According to MACE-MPA-0 (machine-learned potential), Al on the Fe site (Al(Fe)) (site 2 of 5) in NiCo2Fe5 [R3m] (1 out of 20) has an energy of substitution of -1.0 eV.